DFT results

Q: What does GGA-PBE give for trigonal EuGe2 in P-3m1, no. 164?
A: The net magnetic moment μ is 2.3 Bohr magnetons per atom.

Task: estimate the r²SCAN result for B2 PdMn (remark: not the ground state).
Answer: net magnetic moment μ 2.3 Bohr magnetons per atom